Formula & Space group & Method & Mean separation ⟨d⟩ between tantalum and its 14 closest neighbors [angstrom] \\
\hline
Nb4W8TaMo & Amm2 & DFT-PBE & 2.988 \\